| Crystal | Case | Functional | Remark | Result |
|---|---|---|---|---|
| alpha-cristobalite SiO2 (101) surface, single silanol coverage 4.9 /nm² | reaction O-TaCl4* + GeH4 → O-TaHCl3* + GeH3Cl (ligand swap with a co-reactant; following O-H* + TaCl5 → O-TaCl4* + HCl; the grafted Ta is bonded to one O and one OH of the surface), A = 1.63 nm² per surface cell | transition-state theory on r2SCAN+rVV10 | not checked against measurements; the products lie above the transition state | log10 of the rate in s⁻¹ per unoccupied site for gas-phase reactant at 1 Torr crossing the barrier at 100 °C -9.3; log10 of the rate in s⁻¹ per unoccupied site for gas-phase reactant at 1 Torr crossing the barrier at 200 °C -6.7; log10 of the rate in s⁻¹ per unoccupied site for gas-phase reactant at 1 Torr crossing the barrier at 300 °C -5.0; log10 of the rate in s⁻¹ per unoccupied site for gas-phase reactant at 1 Torr crossing the barrier at 400 °C -3.7; log k (base 10, s⁻¹) referenced to the adsorbed state, T = 100 °C -3.3; log k (base 10, s⁻¹) referenced to the adsorbed state, T = 200 °C -0.1 |
| silicon (001)-2x1 passivated with hydrogen except at the sites involved | reaction SiH2Br2(g) → SiH2Br* + Br* (dissociative adsorption) at the two atoms of one dimer (bare Si and bare Si), in-plane supercell area of 2.36 nm² | transition-state theory on HSE06-D3(BJ)//r2SCAN+rVV10 | r2SCAN+rVV10 missed its lab check on barriers | log10 of the gas-surface reaction rate per available site (s⁻¹) at a reactant partial pressure of 1 Torr and 600 °C 4.3; log10 of the gas-surface reaction rate per available site (s⁻¹) at a reactant partial pressure of 1 Torr and 800 °C 3.7; log10 of the gas-surface reaction rate per available site (s⁻¹) at a reactant partial pressure of 1 Torr and 1000 °C 3.4 |